DFT results

An interstitial nickel atom (Niᵢ) in monoclinic hafnium oxide in P2₁/c (μ_tot(q = -1) = 1 μB, μ_tot(q = -2) = 0 μB) was studied in DFT-r2SCAN (remark: one charge is never the lowest (negative U)), where its ΔQ (-1/-2) equals 6.49 amu^½ Å and its maximum ionic displacement between the -1 and -2 charge states equals 0.74 angstrom.

Within HISS, the silicon–germanium complex (Siᵢ–Ge(Si)) in diamond cubic silicon in Fd3̄m (total magnetic moment 1 μB for q = +1 and 0 μB for q = 0, metastable configuration at q = 0) (remark: one charge is never the lowest (negative U); it has rearranged away from the named sites) is found to have a ΔQ (+1/0) of 3.99 amu^½ Å and a maximum ionic displacement between the +1 and 0 charge states of 0.69 angstrom.